Simulation summary

compound  space group  theory  absorption cross section per unit volume of a small sphere in water from 400 to 700 nm [μm²/μm³]  absorption cross section per unit volume of a small sphere in water from 700 to 1350 nm [μm²/μm³]
Ba2In3Sn  Cm  DFT (r2SCAN)  12  4.9
BaRhAs2  Cmcm  DFT (r2SCAN)  21  9.3
NiRh4Ga3  R-3m  DFT (r2SCAN)  14  4.5
InIr4Te8  F-43m  r2SCAN+rVV10  12  4.7
ZrNb14W  Cmmm  DFT (r2SCAN)  13  4.4
Nd2Ni7P4  Pmn21  DFT (r2SCAN)  18  6.2
La3Ni3Bi4  I-43d  DFT (r2SCAN)  11  6.3
Ca2Rh5AgB2  P4/mbm  DFT (r2SCAN)  19  5.5
CaScPd2As2  P63/mmc  DFT (r2SCAN)  13  9.0
Y2RhIn8  P4/mmm  DFT (r2SCAN)  14  4.0
RhPt2Ga2  P-3m1  DFT (r2SCAN)  17  5.2
BiCoRuO6  P312  r2SCAN+U  16  7.2
AgCu2MnS4  I-42m  DFT (r2SCAN)  16  25
Li2YScAg2In2  P-4m2  DFT (r2SCAN)  12  4.2
Nb3Mo2Rh  P4/mmm  DFT (r2SCAN)  10  2.4
β-MgAgSb  -  DFT (r2SCAN)  6.1  1.9